{"formula": "gaseous OsBr3⁻", "case": "quintet, anion of: osmium tribromide", "xc": "ωB97M-V//ωB97X-D3(BJ)", "electronic energy of the S = 1 state relative to the S = 2 state [eV]": 0.56}